Q: What does r2SCAN meta-GGA give for HfAuGa(10-10) surface in No. 187 (terminated by Ga over Hf and, on the other side, terminated by Au over Hf)?
A: The mean surface energy is 1.94 J/m² and the mean tensile surface stress averaged over directions is 3.7 N/m.

Task: estimate the HSE06 hybrid DFT result for Rb2Cu(H2P2O7)2·2H2O(001) surface in No. 2 (terminated by O over H, from the bulk band edges).
Answer: ionization potential 7.96 eV

Q: What does r²SCAN with HSE06 band edges give for S on F's site in SrZnF4 in I41/a (remark: further charges may be stable)?
A: The unpaired electrons (charge +3) is 0.00, the unpaired electrons (charge +1) is 0.00, the unpaired electrons (charge 0) is 1 and the unpaired electrons (charge -1) is 0.00.

Task: estimate the r2SCAN meta-GGA result for a defect pair of a Mg dopant on an Al site and a Ti dopant on an Al site in α-Al2O3 in No. 167.
Answer: transition level above valence band (0/-1) 4.09 eV and transition level above valence band (-1/-2) 6.10 eV

Q: What does HSE06 hybrid DFT give for a Ta antisite on the Sc site in double perovskite Ba2ScTaO6 in No. 225 (remark: further charges may be stable)?
A: The transition level above valence band (+2/-1) is 4.58 eV and the transition level below conduction band (+2/-1) is 0.08 eV.

Task: estimate the r²SCAN+rVV10 result for SrAs2O4 in No. 5.
Answer: layer electron affinity 1.89 eV, layer thickness between outermost nuclei 5.53 Å, layer strain when freed 0.2 %, layer spacing in the crystal 8.77 Å and shortest contact between layers 3.53 Å

Task: estimate the HSE06 hybrid DFT result for CaGeF6(01-12) surface in No. 148 (terminated by F over 2 F, from the bulk band edges).
Answer: ionization potential 11.57 eV

Task: estimate the r2SCAN meta-GGA result for TaW(010) surface in No. 65 (terminated by TaW over TaW).
Answer: surface energy 2.95 J/m²

Task: estimate the r2SCAN meta-GGA result for Ga and Ti on each other's sites in Ti6GaC4 in Cmcm (charge: 0).
Answer: energy to exchange two nearby atoms 4.37 eV

Q: What does HSE06 hybrid DFT give for the (001) surface of Ag2CdSiSe2S2 in C2 (ending in half a plane of Cd over Se, from the bulk band edges)?
A: The ionization potential is 5.97 eV.

Task: estimate the r²SCAN with HSE06 band edges result for interstitial H in Li3SbO4 in P2/c.
Answer: unpaired electrons (charge +1) 0.00, unpaired electrons (charge 0) 1 and unpaired electrons (charge -1) 0.00

Q: What does r²SCAN+rVV10 give for ordered Ga0.75Al0.25Sb(110) surface in No. 215 (terminated by Ga2Sb2 over GaAlSb2 and, on the other side, terminated by GaAlSb2 over Ga2Sb2)?
A: The mean surface energy is 0.71 J/m² and the mean tensile surface stress averaged over directions is 0.5 N/m.